First-principles data

Fe$_5$B$_2$ (iron boride) [C2/c, #15]
functional: r2SCAN
DOS near E$_F$ (about ±0.4 eV): 0.494 states/eV per atom
spin polarization P close to the Fermi level: -32.62 %
largest local spin magnetic moment μ$_{spin}$: 2.670 μ_B

Mg5ZrTa3 [C2]
functional: r2SCAN+SOC
DOS near E$_F$ (about ±0.4 eV): 0.546 states/eV per atom

Fe$_4$Zr$_5$Si$_3$ (iron zirconium silicide) [C2, #5]
functional: r2SCAN
DOS near E$_F$ (about ±0.4 eV): 0.714 states/eV per atom

CrTa$_4$NbB$_6$ (chromium tantalum niobium boride) [P2/m, #10]
functional: LDA
DOS near E$_F$ (about ±0.4 eV): 0.307 states/eV per atom

Sn$_2$In$_3$AlMn$_6$Zr [P-6m2, #187], spins alternating (10-11) planes
functional: r2SCAN
DOS near E$_F$ (about ±0.4 eV): 0.650 states/eV per atom
largest local spin magnetic moment μ$_{spin}$: 3.060 μ_B

In4SbAs3Si4S4 [R3m]
functional: r2SCAN
DOS near E$_F$ (about ±0.4 eV): 0.057 states/eV per atom

MoSn$_2$ intermetallic [Fddd, #70]
functional: HSE06
DOS near E$_F$ (about ±0.4 eV): 0.349 states/eV per atom

PuRu$_2$Si$_2$ (plutonium ruthenium silicide) [Fmmm, #69]
functional: PBEsol
remark: not the ground state
DOS near E$_F$ (about ±0.4 eV): 1.762 states/eV per atom
largest local spin magnetic moment μ$_{spin}$: 4.874 μ_B

Sn$_2$In$_3$PdAg$_2$Cu$_4$ [Pm, #6], +1% uniaxial strain along [001]
functional: HSE12s
DOS near E$_F$ (about ±0.4 eV): 0.292 states/eV per atom

Zr$_3$Fe$_8$Zn intermetallic [R3m, #160], spins ferromagnetic
functional: r2SCAN
DOS near E$_F$ (about ±0.4 eV): 0.625 states/eV per atom
spin polarization P close to the Fermi level: -17.64 %
largest local spin magnetic moment μ$_{spin}$: 2.261 μ_B

Nb$_7$C$_2$N$_5$ [Immm, #71], +1% biaxial strain in the (010) plane
functional: PBEsol
DOS near E$_F$ (about ±0.4 eV): 0.431 states/eV per atom
strain-induced change in total energy: 4.235 meV per atom
mean in-plane stress σ$_∥$ (positive = tensile): 6.443 GPa

In$_5$AlN$_5$As [P-6m2, #187]
functional: LDA
DOS near E$_F$ (about ±0.4 eV): 0.154 states/eV per atom

Lu$_3$IrCo$_2$ intermetallic [P-3m1, #164], on the lattice of Sc3IrCo2
functional: PBEsol
DOS near E$_F$ (about ±0.4 eV): 0.454 states/eV per atom
spin polarization P close to the Fermi level: 2.97 %
largest local spin magnetic moment μ$_{spin}$: 0.233 μ_B

TaNbV2GeSi [Pm]
functional: r2SCAN
DOS near E$_F$ (about ±0.4 eV): 0.523 states/eV per atom

LiNbIrAl intermetallic [P-43m, #215]
functional: optPBE-vdW
DOS near E$_F$ (about ±0.4 eV): 0.402 states/eV per atom
ΔE vs. F-43m order: 306.8 meV per atom

Na$_4$Co$_3$IrTe$_8$ (sodium cobalt iridium telluride) [R-3m, #166], on the lattice of Ag4Co3IrTe8
functional: PBEsol
DOS near E$_F$ (about ±0.4 eV): 0.359 states/eV per atom